{"compound": "PH3 adsorbed on the clean IrO2(110) surface", "system": "coverage 0.83 per nm², intact", "method": "rev-vdW-DF2", "remark": "the thin slab distorts; at best metastable, as a reacted form is lower in r2SCAN+rVV10", "shortest bond from adsorbate P to surface Ir [Å]": 2.27}